Simulation summary

* Be4SeS3 (P-43m), temperature: 300: Boltzmann equation in PET-MAD, on a structure that the potential relaxed and DFT didn't mean lattice thermal conductivity κ$_{L}$ at 300 K (BTE, machine learning potential) 68.92 W/(m·K), lattice contribution to the thermal conductivity at 300 K, maximum over all directions (Boltzmann transport, machine-learnt potential) 68.92 W/(m·K), smallest eigenvalue of κ$_{lat}$ (ML potential, phonon BTE, T = 300 K) 68.92 W/(m·K), ratio of κ$_{L}$ along the most conductive direction to that along the least conductive at 300 K (Boltzmann transport, ML interatomic potential) 1.00, directionally averaged lattice thermal conductivity κ$_{L}$ of the isotopically pure crystal at 300 K from the phonon BTE with an ML potential 83.69 W/(m·K), mean frequency-normalised phonon linewidth at 300 K from MLIP-based Boltzmann transport 0.30 %
* Hf$_{2}$Sc$_{2}$BiLaSr$_{2}$O$_{12}$ (No. 9), temperature: 300: Boltzmann equation in PET-MAD, on a structure that the potential relaxed and DFT didn't mean lattice thermal conductivity κ$_{L}$ at 300 K (BTE, machine learning potential) 1.21 W/(m·K), lattice contribution to the thermal conductivity at 300 K, maximum over all directions (Boltzmann transport, machine-learnt potential) 1.30 W/(m·K), smallest eigenvalue of κ$_{lat}$ (ML potential, phonon BTE, T = 300 K) 1.12 W/(m·K), ratio of κ$_{L}$ along the most conductive direction to that along the least conductive at 300 K (Boltzmann transport, ML interatomic potential) 1.16, directionally averaged lattice thermal conductivity κ$_{L}$ of the isotopically pure crystal at 300 K from the phonon BTE with an ML potential 1.21 W/(m·K), mean frequency-normalised phonon linewidth at 300 K from MLIP-based Boltzmann transport 5.67 %
* CdCuCsSiTe$_{4}$ (No. 144), temperature: 300: Boltzmann equation in PET-MAD, on a structure that the potential relaxed and DFT didn't mean lattice thermal conductivity κ$_{L}$ at 300 K (BTE, machine learning potential) 0.83 W/(m·K), lattice contribution to the thermal conductivity at 300 K, maximum over all directions (Boltzmann transport, machine-learnt potential) 0.84 W/(m·K), smallest eigenvalue of κ$_{lat}$ (ML potential, phonon BTE, T = 300 K) 0.82 W/(m·K), ratio of κ$_{L}$ along the most conductive direction to that along the least conductive at 300 K (Boltzmann transport, ML interatomic potential) 1.02, directionally averaged lattice thermal conductivity κ$_{L}$ of the isotopically pure crystal at 300 K from the phonon BTE with an ML potential 0.84 W/(m·K), mean frequency-normalised phonon linewidth at 300 K from MLIP-based Boltzmann transport 3.32 %
* AlGeO3 (P-31m), temperature: 300: Boltzmann equation in PET-MAD, on a structure that the potential relaxed and DFT didn't mean lattice thermal conductivity κ$_{L}$ at 300 K (BTE, machine learning potential) 35.34 W/(m·K), lattice contribution to the thermal conductivity at 300 K, maximum over all directions (Boltzmann transport, machine-learnt potential) 40.49 W/(m·K), smallest eigenvalue of κ$_{lat}$ (ML potential, phonon BTE, T = 300 K) 25.04 W/(m·K), ratio of κ$_{L}$ along the most conductive direction to that along the least conductive at 300 K (Boltzmann transport, ML interatomic potential) 1.62, directionally averaged lattice thermal conductivity κ$_{L}$ of the isotopically pure crystal at 300 K from the phonon BTE with an ML potential 36.61 W/(m·K), mean frequency-normalised phonon linewidth at 300 K from MLIP-based Boltzmann transport 0.66 %
* LaTa3S6 (P6322), temperature: 300: Boltzmann equation in PET-MAD, on a structure that the potential relaxed and DFT didn't mean lattice thermal conductivity κ$_{L}$ at 300 K (BTE, machine learning potential) 5.95 W/(m·K), directionally averaged lattice thermal conductivity κ$_{L}$ of the isotopically pure crystal at 300 K from the phonon BTE with an ML potential 6.10 W/(m·K), mean frequency-normalised phonon linewidth at 300 K from MLIP-based Boltzmann transport 0.60 %, relative coherence contribution to the lattice thermal conductivity at 300 K (BTE, machine-learned potential) 2.07 %, MLIP-BTE ratio of four-phonon to total scattering for heat-conducting modes at T = 300 K 11.1 %, mean free path above which phonons carry half of the heat at 300 K (Boltzmann transport, machine-learned potential) 41.1 nm
* BeZn$_{3}$S$_{4}$ (No. 215), temperature: 300: Boltzmann equation in PET-MAD, on a structure that the potential relaxed and DFT didn't mean lattice thermal conductivity κ$_{L}$ at 300 K (BTE, machine learning potential) 19.86 W/(m·K), lattice contribution to the thermal conductivity at 300 K, maximum over all directions (Boltzmann transport, machine-learnt potential) 19.86 W/(m·K), smallest eigenvalue of κ$_{lat}$ (ML potential, phonon BTE, T = 300 K) 19.86 W/(m·K), ratio of κ$_{L}$ along the most conductive direction to that along the least conductive at 300 K (Boltzmann transport, ML interatomic potential) 1.00, directionally averaged lattice thermal conductivity κ$_{L}$ of the isotopically pure crystal at 300 K from the phonon BTE with an ML potential 21.79 W/(m·K), mean frequency-normalised phonon linewidth at 300 K from MLIP-based Boltzmann transport 0.75 %
* SnBe$_{2}$GeP$_{4}$ (No. 121), temperature: 300: Boltzmann equation in PET-MAD, on a structure that the potential relaxed and DFT didn't mean lattice thermal conductivity κ$_{L}$ at 300 K (BTE, machine learning potential) 40.36 W/(m·K), lattice contribution to the thermal conductivity at 300 K, maximum over all directions (Boltzmann transport, machine-learnt potential) 46.99 W/(m·K), smallest eigenvalue of κ$_{lat}$ (ML potential, phonon BTE, T = 300 K) 27.12 W/(m·K), ratio of κ$_{L}$ along the most conductive direction to that along the least conductive at 300 K (Boltzmann transport, ML interatomic potential) 1.73, directionally averaged lattice thermal conductivity κ$_{L}$ of the isotopically pure crystal at 300 K from the phonon BTE with an ML potential 47.19 W/(m·K), mean frequency-normalised phonon linewidth at 300 K from MLIP-based Boltzmann transport 0.33 %
* CuK$_{5}$O$_{4}$ (No. 14), temperature: 300: Boltzmann equation in PET-MAD, on a structure that the potential relaxed and DFT didn't mean lattice thermal conductivity κ$_{L}$ at 300 K (BTE, machine learning potential) 1.39 W/(m·K), lattice contribution to the thermal conductivity at 300 K, maximum over all directions (Boltzmann transport, machine-learnt potential) 1.86 W/(m·K), smallest eigenvalue of κ$_{lat}$ (ML potential, phonon BTE, T = 300 K) 1.15 W/(m·K), ratio of κ$_{L}$ along the most conductive direction to that along the least conductive at 300 K (Boltzmann transport, ML interatomic potential) 1.62, directionally averaged lattice thermal conductivity κ$_{L}$ of the isotopically pure crystal at 300 K from the phonon BTE with an ML potential 1.39 W/(m·K), mean frequency-normalised phonon linewidth at 300 K from MLIP-based Boltzmann transport 4.07 %
* AlZn$_{2}$O$_{2}$N (No. 36), temperature: 300, grain: 20: Boltzmann equation in PET-MAD, on a structure that the potential relaxed and DFT didn't mean lattice thermal conductivity κ$_{L}$ at 300 K (BTE, machine learning potential) 26.51 W/(m·K), lattice contribution to the thermal conductivity at 300 K, maximum over all directions (Boltzmann transport, machine-learnt potential) 28.63 W/(m·K), smallest eigenvalue of κ$_{lat}$ (ML potential, phonon BTE, T = 300 K) 23.12 W/(m·K), ratio of κ$_{L}$ along the most conductive direction to that along the least conductive at 300 K (Boltzmann transport, ML interatomic potential) 1.24, directionally averaged lattice thermal conductivity κ$_{L}$ of the isotopically pure crystal at 300 K from the phonon BTE with an ML potential 28.15 W/(m·K), mean frequency-normalised phonon linewidth at 300 K from MLIP-based Boltzmann transport 0.96 %
* Be$_{3}$ZnTe$_{4}$ (No. 215), temperature: 300: Boltzmann equation in PET-MAD, on a structure that the potential relaxed and DFT didn't mean lattice thermal conductivity κ$_{L}$ at 300 K (BTE, machine learning potential) 26.77 W/(m·K), lattice contribution to the thermal conductivity at 300 K, maximum over all directions (Boltzmann transport, machine-learnt potential) 26.77 W/(m·K), smallest eigenvalue of κ$_{lat}$ (ML potential, phonon BTE, T = 300 K) 26.77 W/(m·K), ratio of κ$_{L}$ along the most conductive direction to that along the least conductive at 300 K (Boltzmann transport, ML interatomic potential) 1.00, directionally averaged lattice thermal conductivity κ$_{L}$ of the isotopically pure crystal at 300 K from the phonon BTE with an ML potential 29.76 W/(m·K), mean frequency-normalised phonon linewidth at 300 K from MLIP-based Boltzmann transport 0.50 %
* TlCs$_{3}$Te$_{3}$ (No. 64), temperature: 300: Boltzmann equation in PET-MAD, on a structure that the potential relaxed and DFT didn't mean lattice thermal conductivity κ$_{L}$ at 300 K (BTE, machine learning potential) 0.25 W/(m·K), lattice contribution to the thermal conductivity at 300 K, maximum over all directions (Boltzmann transport, machine-learnt potential) 0.26 W/(m·K), smallest eigenvalue of κ$_{lat}$ (ML potential, phonon BTE, T = 300 K) 0.24 W/(m·K), ratio of κ$_{L}$ along the most conductive direction to that along the least conductive at 300 K (Boltzmann transport, ML interatomic potential) 1.10, directionally averaged lattice thermal conductivity κ$_{L}$ of the isotopically pure crystal at 300 K from the phonon BTE with an ML potential 0.25 W/(m·K), mean frequency-normalised phonon linewidth at 300 K from MLIP-based Boltzmann transport 5.70 %
* PtSiS (Pmn21), temperature: 300: Boltzmann equation in PET-MAD, on a structure that the potential relaxed and DFT didn't mean lattice thermal conductivity κ$_{L}$ at 300 K (BTE, machine learning potential) 30.71 W/(m·K), lattice contribution to the thermal conductivity at 300 K, maximum over all directions (Boltzmann transport, machine-learnt potential) 36.74 W/(m·K), smallest eigenvalue of κ$_{lat}$ (ML potential, phonon BTE, T = 300 K) 20.57 W/(m·K), ratio of κ$_{L}$ along the most conductive direction to that along the least conductive at 300 K (Boltzmann transport, ML interatomic potential) 1.79, directionally averaged lattice thermal conductivity κ$_{L}$ of the isotopically pure crystal at 300 K from the phonon BTE with an ML potential 31.31 W/(m·K), mean frequency-normalised phonon linewidth at 300 K from MLIP-based Boltzmann transport 0.38 %
* CaRh2O4 (Fd-3m), temperature: 300: Boltzmann equation in PET-MAD, on a structure that the potential relaxed and DFT didn't mean lattice thermal conductivity κ$_{L}$ at 300 K (BTE, machine learning potential) 17.95 W/(m·K), lattice contribution to the thermal conductivity at 300 K, maximum over all directions (Boltzmann transport, machine-learnt potential) 17.95 W/(m·K), smallest eigenvalue of κ$_{lat}$ (ML potential, phonon BTE, T = 300 K) 17.95 W/(m·K), ratio of κ$_{L}$ along the most conductive direction to that along the least conductive at 300 K (Boltzmann transport, ML interatomic potential) 1.00, directionally averaged lattice thermal conductivity κ$_{L}$ of the isotopically pure crystal at 300 K from the phonon BTE with an ML potential 18.07 W/(m·K), mean frequency-normalised phonon linewidth at 300 K from MLIP-based Boltzmann transport 0.74 %
* CdCs$_{2}$Te$_{2}$ (No. 72), temperature: 300: Boltzmann equation in PET-MAD, on a structure that the potential relaxed and DFT didn't mean lattice thermal conductivity κ$_{L}$ at 300 K (BTE, machine learning potential) 0.51 W/(m·K), lattice contribution to the thermal conductivity at 300 K, maximum over all directions (Boltzmann transport, machine-learnt potential) 0.72 W/(m·K), smallest eigenvalue of κ$_{lat}$ (ML potential, phonon BTE, T = 300 K) 0.34 W/(m·K), ratio of κ$_{L}$ along the most conductive direction to that along the least conductive at 300 K (Boltzmann transport, ML interatomic potential) 2.08, directionally averaged lattice thermal conductivity κ$_{L}$ of the isotopically pure crystal at 300 K from the phonon BTE with an ML potential 0.51 W/(m·K), mean frequency-normalised phonon linewidth at 300 K from MLIP-based Boltzmann transport 4.14 %
* magnesium oxide (No. 225), temperature: 300, grain: 20: Boltzmann equation in PET-OMat, on a structure that the potential relaxed and DFT didn't mean lattice thermal conductivity κ$_{L}$ at 300 K (BTE, machine learning potential) 44.43 W/(m·K), lattice contribution to the thermal conductivity at 300 K, maximum over all directions (Boltzmann transport, machine-learnt potential) 44.43 W/(m·K), smallest eigenvalue of κ$_{lat}$ (ML potential, phonon BTE, T = 300 K) 44.43 W/(m·K), ratio of κ$_{L}$ along the most conductive direction to that along the least conductive at 300 K (Boltzmann transport, ML interatomic potential) 1.00, directionally averaged lattice thermal conductivity κ$_{L}$ of the isotopically pure crystal at 300 K from the phonon BTE with an ML potential 49.02 W/(m·K), mean frequency-normalised phonon linewidth at 300 K from MLIP-based Boltzmann transport 0.94 %; vs expt.: thermal conductivity = 40 W/(m K) (ceramic, 293 K, dense)
* Al$_{4}$ZnP$_{4}$S (No. 160), temperature: 300, grain: 20: Boltzmann equation in PET-MAD, on a structure that the potential relaxed and DFT didn't mean lattice thermal conductivity κ$_{L}$ at 300 K (BTE, machine learning potential) 24.80 W/(m·K), lattice contribution to the thermal conductivity at 300 K, maximum over all directions (Boltzmann transport, machine-learnt potential) 30.61 W/(m·K), smallest eigenvalue of κ$_{lat}$ (ML potential, phonon BTE, T = 300 K) 13.18 W/(m·K), ratio of κ$_{L}$ along the most conductive direction to that along the least conductive at 300 K (Boltzmann transport, ML interatomic potential) 2.32, directionally averaged lattice thermal conductivity κ$_{L}$ of the isotopically pure crystal at 300 K from the phonon BTE with an ML potential 25.23 W/(m·K), mean frequency-normalised phonon linewidth at 300 K from MLIP-based Boltzmann transport 0.61 %
* Al2SiO5 (P-1), temperature: 300: Boltzmann equation in PET-MAD, on a structure that the potential relaxed and DFT didn't mean lattice thermal conductivity κ$_{L}$ at 300 K (BTE, machine learning potential) 21.22 W/(m·K), lattice contribution to the thermal conductivity at 300 K, maximum over all directions (Boltzmann transport, machine-learnt potential) 23.73 W/(m·K), smallest eigenvalue of κ$_{lat}$ (ML potential, phonon BTE, T = 300 K) 19.45 W/(m·K), ratio of κ$_{L}$ along the most conductive direction to that along the least conductive at 300 K (Boltzmann transport, ML interatomic potential) 1.22, directionally averaged lattice thermal conductivity κ$_{L}$ of the isotopically pure crystal at 300 K from the phonon BTE with an ML potential 21.26 W/(m·K), mean frequency-normalised phonon linewidth at 300 K from MLIP-based Boltzmann transport 0.81 %; vs expt.: Al2SiO5 (sillimanite, Pnma): thermal conductivity = 9.09 W/(m K) (polycrystal, 298 K)
* BeMgTe$_{2}$ (No. 33), temperature: 300: Boltzmann equation in PET-MAD, on a structure that the potential relaxed and DFT didn't mean lattice thermal conductivity κ$_{L}$ at 300 K (BTE, machine learning potential) 14.31 W/(m·K), lattice contribution to the thermal conductivity at 300 K, maximum over all directions (Boltzmann transport, machine-learnt potential) 14.94 W/(m·K), smallest eigenvalue of κ$_{lat}$ (ML potential, phonon BTE, T = 300 K) 13.94 W/(m·K), ratio of κ$_{L}$ along the most conductive direction to that along the least conductive at 300 K (Boltzmann transport, ML interatomic potential) 1.07, directionally averaged lattice thermal conductivity κ$_{L}$ of the isotopically pure crystal at 300 K from the phonon BTE with an ML potential 16.50 W/(m·K), mean frequency-normalised phonon linewidth at 300 K from MLIP-based Boltzmann transport 0.58 %
* beryllium chloride (No. 26), temperature: 300: Boltzmann equation in PET-MAD, on a structure that the potential relaxed and DFT didn't mean lattice thermal conductivity κ$_{L}$ at 300 K (BTE, machine learning potential) 9.39 W/(m·K), lattice contribution to the thermal conductivity at 300 K, maximum over all directions (Boltzmann transport, machine-learnt potential) 20.00 W/(m·K), smallest eigenvalue of κ$_{lat}$ (ML potential, phonon BTE, T = 300 K) 0.54 W/(m·K), ratio of κ$_{L}$ along the most conductive direction to that along the least conductive at 300 K (Boltzmann transport, ML interatomic potential) 37.36, directionally averaged lattice thermal conductivity κ$_{L}$ of the isotopically pure crystal at 300 K from the phonon BTE with an ML potential 9.91 W/(m·K), mean frequency-normalised phonon linewidth at 300 K from MLIP-based Boltzmann transport 1.10 %
* Cu$_{2}$BaGe$_{2}$O$_{7}$ (No. 62), temperature: 300: Boltzmann equation in PET-OMat, on a structure that the potential relaxed and DFT didn't mean lattice thermal conductivity κ$_{L}$ at 300 K (BTE, machine learning potential) 2.41 W/(m·K), lattice contribution to the thermal conductivity at 300 K, maximum over all directions (Boltzmann transport, machine-learnt potential) 2.96 W/(m·K), smallest eigenvalue of κ$_{lat}$ (ML potential, phonon BTE, T = 300 K) 1.77 W/(m·K), ratio of κ$_{L}$ along the most conductive direction to that along the least conductive at 300 K (Boltzmann transport, ML interatomic potential) 1.67, directionally averaged lattice thermal conductivity κ$_{L}$ of the isotopically pure crystal at 300 K from the phonon BTE with an ML potential 2.42 W/(m·K), mean frequency-normalised phonon linewidth at 300 K from MLIP-based Boltzmann transport 2.27 %
* strontium metaantimonate (No. 162), temperature: 300: Boltzmann equation in PET-MAD, on a structure that the potential relaxed and DFT didn't mean lattice thermal conductivity κ$_{L}$ at 300 K (BTE, machine learning potential) 10.66 W/(m·K), lattice contribution to the thermal conductivity at 300 K, maximum over all directions (Boltzmann transport, machine-learnt potential) 13.53 W/(m·K), smallest eigenvalue of κ$_{lat}$ (ML potential, phonon BTE, T = 300 K) 4.93 W/(m·K), ratio of κ$_{L}$ along the most conductive direction to that along the least conductive at 300 K (Boltzmann transport, ML interatomic potential) 2.75, directionally averaged lattice thermal conductivity κ$_{L}$ of the isotopically pure crystal at 300 K from the phonon BTE with an ML potential 10.72 W/(m·K), mean frequency-normalised phonon linewidth at 300 K from MLIP-based Boltzmann transport 0.93 %
* Sn$_{5}$SeS$_{4}$ (No. 40), temperature: 300: Boltzmann equation in PET-MAD, on a structure that the potential relaxed and DFT didn't mean lattice thermal conductivity κ$_{L}$ at 300 K (BTE, machine learning potential) 1.55 W/(m·K), lattice contribution to the thermal conductivity at 300 K, maximum over all directions (Boltzmann transport, machine-learnt potential) 2.24 W/(m·K), smallest eigenvalue of κ$_{lat}$ (ML potential, phonon BTE, T = 300 K) 0.64 W/(m·K), ratio of κ$_{L}$ along the most conductive direction to that along the least conductive at 300 K (Boltzmann transport, ML interatomic potential) 3.52, directionally averaged lattice thermal conductivity κ$_{L}$ of the isotopically pure crystal at 300 K from the phonon BTE with an ML potential 1.56 W/(m·K), mean frequency-normalised phonon linewidth at 300 K from MLIP-based Boltzmann transport 3.34 %
* Li2BeSiS4 (P-42c), temperature: 300: Boltzmann equation in PET-MAD, on a structure that the potential relaxed and DFT didn't mean lattice thermal conductivity κ$_{L}$ at 300 K (BTE, machine learning potential) 15.96 W/(m·K), lattice contribution to the thermal conductivity at 300 K, maximum over all directions (Boltzmann transport, machine-learnt potential) 16.57 W/(m·K), smallest eigenvalue of κ$_{lat}$ (ML potential, phonon BTE, T = 300 K) 15.65 W/(m·K), ratio of κ$_{L}$ along the most conductive direction to that along the least conductive at 300 K (Boltzmann transport, ML interatomic potential) 1.06, directionally averaged lattice thermal conductivity κ$_{L}$ of the isotopically pure crystal at 300 K from the phonon BTE with an ML potential 16.24 W/(m·K), mean frequency-normalised phonon linewidth at 300 K from MLIP-based Boltzmann transport 0.73 %
* Zr$_{2}$MgGe$_{2}$B$_{2}$O$_{12}$ (No. 5), temperature: 300: Boltzmann equation in PET-MAD, on a structure that the potential relaxed and DFT didn't mean lattice thermal conductivity κ$_{L}$ at 300 K (BTE, machine learning potential) 6.56 W/(m·K), lattice contribution to the thermal conductivity at 300 K, maximum over all directions (Boltzmann transport, machine-learnt potential) 7.15 W/(m·K), smallest eigenvalue of κ$_{lat}$ (ML potential, phonon BTE, T = 300 K) 6.15 W/(m·K), ratio of κ$_{L}$ along the most conductive direction to that along the least conductive at 300 K (Boltzmann transport, ML interatomic potential) 1.16, directionally averaged lattice thermal conductivity κ$_{L}$ of the isotopically pure crystal at 300 K from the phonon BTE with an ML potential 6.64 W/(m·K), mean frequency-normalised phonon linewidth at 300 K from MLIP-based Boltzmann transport 1.36 %